Simulation summary

## Ag$_{3}$In$_{4}$Sn [Pm]
DFT (PBEsol) results
computed band gap: 0.00 eV